Computed values

crystal	space group	case	method	remark	result
InGa3AsSb3(11-20) surface	No. 160	film 6.5 angstroms in thickness	GGA-PBEsol	-	ionization potential (IP) 4.7 eV
InGaZnO4	No. 160	iron substitutional on gallium, sublattice concentration 1/7	WC	doubtful: it includes the strain energy of another functional's geometry	substitution energy 1.6 eV
Zr3Ir2AuAl3	No. 189	-	GGA-PBEsol	-	DOS near EF (about ±0.2 eV) 0.299 states/eV per atom; Voigt–Reuss–Hill shear modulus 69.58 GPa; polycrystalline Young's modulus (Hill) 183.2 GPa; C11 270.4 GPa; C12 103.4 GPa; C13 143.7 GPa
Ca3PtAl3Sn2	-	film, in (10-10) orientation,, ~12 Å thick, indexed on the ordered crystal's axes, outermost Ca replaced by Sr	GGA-PBEsol	-	E_vac − EF 2.9 eV
MgHfTi2O7	C2	Cl substituting for O (site 1 of 4), 1 in 21	WC	-	calculated largest gap near EF 3.297 eV; calculated energy gap between occupied and unoccupied states 0.194 eV
Y4HfZr2O12	No. 2	-	HSE06	doubtful: it includes the strain energy of another functional's geometry	energy of mixing ΔE_mix (reference states: Y4Zr3O12 and Y4Hf3O12, both in space group P-1) -0.659 meV/atom
La2Pd2Sn(100) surface	No. 127	film 11.7 angstroms in thickness	r²SCAN	-	surface energy σ 1.2 J m-2
TiHf2NbO8	Cmm2	neutral Hf vacancy (site 1 of 2), 24-atom cell, from the pure elements	HSE06	doubtful: it includes the strain energy of another functional's geometry	defect formation enthalpy ΔHf 11.1 eV